Computed values

Crystal  Symmetry  Case  Theory  Result
zinc germanium nitride (ZnGeN2)  P2_1/c  (010) slab, 6.4 Å slab  GGA-PBEsol  mean NN distance 1.852 angstrom; slab thickness between the outermost nuclei 4.906 angstrom; shortest interatomic contact 1.764 angstrom
alpha-quartz SiO2  P3221  (0001) surface, 5.5 Å film  GGA-PBEsol  mean NN distance 1.578 angstrom; slab thickness between the outermost nuclei 4.476 angstrom; shortest interatomic contact 1.525 angstrom
MoPI  P63mc  sheet, 1 layer  r²SCAN+D3(BJ)  mean NN distance 2.556 angstrom; vertical distance between the top and bottom atoms 3.408 angstrom; a 3.450 angstrom
InGa2PAs2(100) slab  Imm2  8.1 Å slab  GGA-PBEsol  mean NN distance 2.425 angstrom; slab thickness between the outermost nuclei 6.650 angstrom; shortest interatomic contact 2.325 angstrom
Hg2AsI(11-20) slab  R3m  4.5 Å slab  DFT-LDA  mean NN distance 2.583 angstrom; slab thickness between the outermost nuclei 3.205 angstrom; shortest interatomic contact 2.501 angstrom
MoReS2Te2(110) slab  Imm2  5.0 Å slab  GGA-PBEsol  mean NN distance 2.452 angstrom; slab thickness between the outermost nuclei 3.722 angstrom; shortest interatomic contact 2.297 angstrom
BaSrCuO3(010) slab  Imm2  8.1 Å slab  GGA-PBEsol  mean NN distance 2.111 angstrom; slab thickness between the outermost nuclei 6.404 angstrom; shortest interatomic contact 1.874 angstrom
rubidium carbonate (Rb2CO3)  P6_3/mcm  (10-11) slab, 4.1 Å slab  r2SCAN meta-GGA  mean NN distance 1.804 angstrom; slab thickness between the outermost nuclei 2.766 angstrom; shortest interatomic contact 1.296 angstrom
FeNbO2Se2  P2/m  2D sheet, number of layers: 2  rev-vdW-DF2  mean NN distance 2.136 angstrom; vertical distance between the top and bottom atoms 9.400 angstrom; mean interlayer spacing ⟨d⟩ 5.702 angstrom
SnMgO2(010) slab  P2_1/m  7.0 Å slab  GGA-PBEsol  mean NN distance 2.022 angstrom; slab thickness between the outermost nuclei 5.299 angstrom; shortest interatomic contact 1.966 angstrom
Bi5SbSeTe8  Cm  2D sheet, number of layers: 2  PBE+D3(BJ)  mean NN distance 3.054 angstrom; vertical distance between the top and bottom atoms 17.62 angstrom; mean interlayer spacing ⟨d⟩ 10.09 angstrom
VWN2(100) slab  Imm2  7.1 Å slab  GGA-PBE  mean NN distance 2.056 angstrom; slab thickness between the outermost nuclei 5.470 angstrom; shortest interatomic contact 1.978 angstrom
Ga4PAs2Sb(010) slab  Cm  10.3 Å slab  GGA-PBE  mean NN distance 2.449 angstrom; slab thickness between the outermost nuclei 9.111 angstrom; shortest interatomic contact 2.339 angstrom
CdZnTe2  R3m  (11-20) surface, 6.6 Å film  GGA-PBEsol  mean NN distance 2.636 angstrom; slab thickness between the outermost nuclei 4.964 angstrom; shortest interatomic contact 2.573 angstrom
B1 yttrium mononitride(001) slab  -  14.6 Å slab  r2SCAN meta-GGA  mean NN distance 2.384 angstrom; slab thickness between the outermost nuclei 12.13 angstrom; shortest interatomic contact 2.345 angstrom
Ga3AlAs4  P3m1  (11-20) surface, 10.0 Å film  r2SCAN meta-GGA  mean NN distance 2.431 angstrom; slab thickness between the outermost nuclei 8.398 angstrom; shortest interatomic contact 2.394 angstrom